Computed values

Task: estimate the DFT-HSE06 result for CaCr2O8Y in F222.
Answer: calculated min. direct gap 1.81 eV